Computed values

| Formula | Symmetry | Method | Result |
|---|---|---|---|
| Sb1 Sc5 Se4 | Immm | Ziman's formula (on r²SCAN's electron-phonon coupling, with PBEsol's spin-orbit correction) | rise of the phonon-limited resistivity with temperature at 300 K in r2SCAN, with any correction for spin-orbit coupling 0.349 % per K |
| C1 I1 Y1 | C2/m | r²SCAN | width of the clear window above the lowest plasmon 0.35 eV; width of the hyperbolic range of photon energy 1.82 eV; chroma C* 17; lightness L* 55; redness a* 16; yellowness b* 5 |